bare Cu(111), ordered monolayer of the amine C4H11N (R-NH2 → RNH2*, R = butyl), 4.55 molecules per nm², 1 per cell by rev-vdW-DF2 (remark: this kind of calculation missed its lab check; such tilts were far too large) -> chain tilt θt away from the perpendicular to the surface 26 deg